Formula & Symmetry & System & Theory & Remark & Substitution energy [eV] \\
\hline
delafossite AgInO₂ & - & lithium substitutional on silver, 1 in 7 & mBEEF & doubtful: it includes the strain energy of another functional's geometry & -2.34 \\
Ba₄LaRu₃O₁₂ & R3̄m, No. 166 & iron substitutional on ruthenium (site 1 of 2), 1 in 6 & PBEsol & not the ground state; doubtful & -0.97 \\
ordered Cs₀.₅K₀.₅PbBi & Cm, No. 8 & arsenic substitutional on bismuth, 1 in 12 & PET-OMat-S (machine-learned potential) & - & 0.22 \\
Fr3HCl2 & P-3m1 & Rb substituting for Fr (next to 3 Cl and 3 H), 1 in 12 & PBEsol & - & -0.05 \\
ordered RbSbS₀.₅Se₁.₅ & P1, No. 1 & arsenic substitutional on selenium (site 1 of 3), 1 in 12 & MS-B86bl & doubtful: it includes the strain energy of another functional's geometry & 1.69 \\
Be2SeTe & I-42d & I substituting for Se, 1 in 16 & vdW-DF3-opt1 & doubtful & 2.32 \\
Ba₂In₃Ga₄Sn & C222, No. 21 & lithium substitutional on gallium (site 2 of 3), 1 in 12 & PBEsol & - & -0.13 \\
ordered PtSe₁.₂Te₀.₈ & P3̄m1, No. 164 & niobium substitutional on platinum (next to 3 Se and 3 Te), 1 in 20 & rVV10 & - & 0.17 \\
Sr₂Pd₄InAs₃ & C222, No. 21 & sodium substitutional on strontium, 1 in 6 & HSE06 & - & 1.88 \\
Cu₂I₃ & Cc, No. 9 & mercury substitutional on copper (site 2 of 2), 1 in 12 & HSE06 & - & -0.67 \\
BeGePAs & Cc, No. 9 & silicon substitutional on phosphorus, 1 in 8 & MS0 & doubtful: it includes the strain energy of another functional's geometry & 1.94 \\
Ga6AlP2As5 & Cm & Si substituting for P (next to 1 Al and 3 Ga), 1 in 6 & LDA & doubtful: it includes the strain energy of another functional's geometry & 1.68 \\
Rh2ZnSn4 & R-3m & Cu substituting for Zn, 1 in 4 & HSE06 & - & 0.22 \\
Pb₂CdSn₃S₆ & P1̄, No. 2 & indium substitutional on cadmium, 1 in 4 & SOGGA & doubtful: it includes the strain energy of another functional's geometry & 0.09 \\
rutile GeO₂ & - & iridium substitutional on germanium, 1 in 16 & HSE06 & - & 3.09 \\
Li₅AlS₄ & P2₁/m, No. 11 & germanium substitutional on aluminum, 1 in 4 & PET-OMat-S+D3(BJ) (machine-learned potential) & - & 2.91 \\
In₂GaP₂Sb & I4̄m2, No. 119 & zinc substitutional on indium, 1 in 10 & HSE06 & doubtful: it includes the strain energy of another functional's geometry & 0.30 \\
Ta2W5 & R-3m & Mo substituting for W (next to 4 Ta and 4 W), 1 in 20 & HSE06 & - & -0.15 \\
ordered GaP₀.₅As₀.₂₅Sb₀.₂₅ & P222₁, No. 17 & tellurium substitutional on arsenic, 1 in 4 & TM & doubtful: it includes the strain energy of another functional's geometry & 1.01 \\
MgBeSi₂As₄ & I4̄, No. 82 & antimony substitutional on silicon (site 2 of 2), 1 in 16 & PBEsol & doubtful & 1.18 \\
Ga7P4Sb3 & Cm & As substituting for Sb (site 1 of 3), 1 in 9 & OFR2 & doubtful: it includes the strain energy of another functional's geometry & -0.79 \\
A15 Mo₃Ir & - & gallium substitutional on molybdenum, 1 in 24 & r²SCAN & - & -0.13 \\
Sc₃AuIn₂ & P4/mmm, No. 123 & zinc substitutional on indium, 1 in 8 & r²SCAN & - & 0.31 \\
cubic Laves phase TaCo₂ & - & iridium substitutional on cobalt, 1 in 16 & MACE-MPA-0 (machine-learned potential) & - & -0.45 \\